DFT results

* LaNiCu11 (P-1), neutral Cu vacancy (next to 12 Cu, 1 La and 1 Ni), 26-atom cell: r²SCAN mean outward shift of the defect site's first shell of neighbours -0.003 Å, largest shift of a host atom 0.154 Å